1. AlRuO4 [P2_1/c, monoclinic]: DFT-r2SCAN largest atomic moment 1.40 μB, magnetisation 0.00 T, lead of parallel spins over the best other order -166 meV per magnetic atom
2. Pb4Zr3TiO12 [I4mm, tetragonal]: MPB, on r²SCAN with the gap of HSE06 shortest wavelength at which a waveguide's dispersion is anomalous 627 nm
3. Co5Ga6 [Immm, orthorhombic]: G0W0@r²SCAN lifetime of electrons at 2 eV by G0W0 4.9 fs, inelastic mean free path of electrons at 2 eV by G0W0 3.8 nm, inelastic mean free path of electrons at 5 eV by G0W0 2.0 nm, lifetime of holes at 2 eV by G0W0 3.0 fs, inelastic mean free path of holes at 2 eV by G0W0 0.2 nm
4. Ca4Zr3O10 [Pbca, orthorhombic]: DFT-HSE06 calculated least direct gap 5.76 eV, density 4.37 g/cm³, energy above competing phases 14 meV/atom
5. K2NaMnO4 [P21/m]: r²SCAN+U, with HSE06's ε∞ highest vibration at Γ, with the longitudinal shift 881 cm⁻¹
6. ZnGeAsP [Cc]: DFT-r2SCAN calculated band gap 1.1 eV
7. Heusler Ru2CrSn: DFT-r2SCAN calculated band gap 0.0 eV
8. Ti3PtN [Cmcm, orthorhombic]: DFT-r2SCAN density 8.57 g/cm³, energy above competing phases 39 meV/atom, cohesive energy 6.22 eV/atom, states at Fermi level 0.66 per eV per atom
9. In8SbAs7 [F-43m]: DFT-HSE06 (remark: without spin-orbit coupling) calculated band gap 0.2 eV
10. CaYTl [P6_3/mmc, hexagonal]: DFT-r2SCAN shear modulus 31 GPa, Young's modulus 76 GPa
11. 2H-WTe2 [P6_3/mmc, hexagonal]: r²SCAN+rVV10 volume 26 Å³ per atom
12. BiSbTe3 [R3m, rhombohedral]: HSE06 with spin-orbit coupling band gap with spin-orbit coupling in HSE06 0.00 eV
13. Sr2Ir2Cu [Immm, orthorhombic]: DFT-r2SCAN magnetic moment 0.0 μB per atom
14. spinel LiCrGeO4 [Imma, orthorhombic]: DFT-r2SCAN magnetic moment 0.0 μB per atom
15. Pt3Pb2Te2 [R-3m, rhombohedral]: DFT-r2SCAN calculated band gap 0.0 eV
16. Hf3AlN [Cmcm, orthorhombic]: r²SCAN+rVV10 formation energy -1.1 eV per atom